Calculated properties

Q: What does PET-OMAD-S (machine-learned potential) give for the point defect Ti_Sc in Sc2C (P-3m1, #164) (1 out of 18)?
A: The energy of substitution is -0.2 eV.

Task: estimate the SevenNet-l3i5 (machine-learned potential) result for vanadium substituting for Ge (site 2 of 2) in α-Ge3N4 (1 out of 12).
Answer: energy of substitution -0.8 eV

Task: estimate the hybrid DFT (HSE06) result for the point defect Hf_Sc (next to 6 S) in Sc4SeS3 (Pm-3m, #221) (1 out of 16) (remark: doubtful: it includes the strain energy of another functional's geometry).
Answer: energy of substitution 1.5 eV

Task: estimate the r2SCAN+rVV10 result for the point defect Cu_Fe in Pt3Co3Fe2 (Pmmm, #47) (1 out of 8) (remark: doubtful: it includes the strain energy of another functional's geometry).
Answer: energy of substitution 0.8 eV

Task: estimate the HSE06+D3(BJ) result for Sb substituting for S in MoSTe (Pnma) (1 in 8) (remark: doubtful: it includes the strain energy of another functional's geometry).
Answer: energy of substitution 2.6 eV

Task: estimate the hybrid DFT (HSE06) result for Sb substituting for In (next to 2 P and 2 Te) in AgIn3P2Te2 (P-4m2) (1 in 12) (remark: doubtful: it includes the strain energy of another functional's geometry).
Answer: energy of substitution 2.1 eV

Task: estimate the DFT (r2SCAN) result for the point defect Bi_Sb (site 3 of 4) in Ga4HgSb4Te (R3m, #160) (1 out of 16).
Answer: energy of substitution 0.5 eV

Task: estimate the DFT (PBEsol) result for the point defect Li_Ge in L12 Ni3Ge (Pm-3m, #221) (1 out of 8).
Answer: energy of substitution 1.6 eV

Q: What does DFT (r2SCAN) give for the point defect Sn_Si (9-fold site) in RuScSi (P-62m, #189) (1 out of 9)?
A: The energy of substitution is 1.2 eV.

Q: What does DFT (r2SCAN) give for Si substituting for As (4-fold site) in YCuAs2 (C2/m) (1 in 16) (remark: doubtful: the cells may differ in a second way, such as a distortion that only some of them made, so their differences needn't come from the stated change)?
A: The energy of substitution is 1.2 eV.

Q: What does hybrid DFT (HSE06) give for the point defect Ca_Y in AuYMg2 (F-43m, #216) (1 out of 8) (remark: doubtful: it includes the strain energy of another functional's geometry)?
A: The energy of substitution is 0.7 eV.

Task: estimate the r2SCAN+D3(BJ) result for In substituting for Sn (next to 4 S and 2 Se) in Nb2Sn3S6Se4 (P1) (1 in 6).
Answer: energy of substitution -0.2 eV

Task: estimate the rVV10 result for the point defect I_S (site 3 of 6) in InBi3S6 (Cm, #8) (1 out of 18).
Answer: energy of substitution 0.4 eV

Q: What does PET-OMat-S (machine-learned potential) give for the point defect Sb_Ni in NiSe (R-3m, #166) (1 out of 14) (remark: doubtful: it includes the strain energy of another functional's geometry)?
A: The energy of substitution is 1.1 eV.

Task: estimate the DFT (r2SCAN) result for Ca substituting for Sr in SrMg6Al2 (P4/mmm) (1 in 4).
Answer: energy of substitution 0.3 eV

Task: estimate the DFT (r2SCAN) result for the point defect Sb_Al in B1 AlN (1 out of 27).
Answer: energy of substitution 9.9 eV

Task: estimate the DFT (r2SCAN) result for the point defect Zr_Hf in V2TaHfGe2 (P4mm, #99) (1 out of 4).
Answer: energy of substitution -0.1 eV

Task: estimate the TM result for the point defect Sn_Ge in AgMg2BaGe (I4mm, #107) (1 out of 5) (remark: doubtful: it includes the strain energy of another functional's geometry).
Answer: energy of substitution 0.0 eV

Q: What does hybrid DFT (HSE06) give for the point defect In_Ge (site 3 of 7) in Sn7Ge7Si2 (P3m1, #156) (1 out of 21) (remark: doubtful: it includes the strain energy of another functional's geometry)?
A: The energy of substitution is 0.7 eV.

Task: estimate the DFT (LDA) result for Co substituting for Ru in RuIr2Cu2Al4 (C2) (1 in 4) (remark: doubtful: it includes the strain energy of another functional's geometry).
Answer: energy of substitution -0.6 eV

Q: What does DFT (PBEsol) give for the point defect Cl_S in HgCuAgGeS4 (I-4, #82) (1 out of 16)?
A: The energy of substitution is 0.4 eV.

Task: estimate the hybrid DFT (HSE06) result for the point defect F_O (2-fold site) in Al5N3O3 (Pmm2, #25) (1 out of 12) (remark: doubtful: it includes the strain energy of another functional's geometry).
Answer: energy of substitution 1.9 eV

Q: What does DFT (PBEsol) give for the point defect Mo_W (next to 2 Se and 4 Te) in a sheet of W2SeTe3 (1 out of 12)?
A: The energy of substitution is -0.5 eV.

Q: What does OFR2 give for the point defect Te_Se in MoTaS3Se (R3m, #160) (1 out of 4) (remark: doubtful: it includes the strain energy of another functional's geometry)?
A: The energy of substitution is 0.7 eV.